Calculated properties

Compound  Case  Method  Remark  Result
β-Si3N4(0001) with 6.0 Cl and 6.0 NH per nm²  etch step (*N)2(*NH)SiCl + HF(g) + HF(g) → (*N)2SiClF + *NH2 + HF(g) (HF breaking the Si-N back bond (to *NH), with a second HF as the proton's relay), 1.50 nm² cell  r2SCAN+rVV10  not checked against measurements  pre-reaction coadsorption energy of the two molecules (negative values indicate binding) -0.59 eV
H-covered Ge(111) with one adatom bound to each topmost Ge  etch step (*Ge)GeBr3 + HF(g) + H2O(g) → *GeH + GeBr3F(g) + H2O(g) (HF breaking the last Ge-Ge back bond, with H2O as the proton's relay), supercell cross-section 1.25 nm²  HSE06-D3(BJ)//r2SCAN+rVV10 with a ωB97M-V cluster correction  not checked against measurements  pre-reaction coadsorption energy of the two molecules (negative values indicate binding) -0.72 eV; reaction energy from separated reactants to separated products 0.70 eV; reaction energy ΔEr (free reactants to adsorbed products, desorption excluded) 0.07 eV; energy cost of releasing both volatile products from the surface into the gas phase 0.64 eV
amorphous SiO2 with 4.1 OH per nm²  etch step (*O)Si(OH)3 + H2O(g) + H2O(g) → *OH + H2O(g) + Si(OH)4(g) (H2O breaking the last Si-O back bond, with a second H2O as the proton's relay; once the site has reacted with 2 H2O), at the Si that starts bonded to O at 1.62, O at 1.63, O at 1.63 and O at 1.63 Å, whose 1.63 Å bond breaks, 1.45 nm² cell  RPBE//r2SCAN+rVV10  not checked against measurements; one patch of a glass that a learned potential made; one site of one small amorphous model; the surface is metastable, as it has a lower form  pre-reaction coadsorption energy of the two molecules (negative values indicate binding) -0.73 eV; reaction energy from separated reactants to separated products 0.09 eV; reaction energy ΔEr (free reactants to adsorbed products, desorption excluded) -0.50 eV; energy cost of releasing both volatile products from the surface into the gas phase 0.59 eV
Si(110), with one H on each top Si atom  etch step (*Si)Si(OH)3 + H2O(g) + H2O(g) → *SiH + H2O(g) + Si(OH)4(g) (H2O breaking the last Si-Si back bond, with a second H2O as the proton's relay; once the site has reacted with 2 H2O), 1.25 nm² cell  rev-vdW-DF2//r2SCAN+rVV10  not checked against measurements  pre-reaction coadsorption energy of the two molecules (negative values indicate binding) -1.01 eV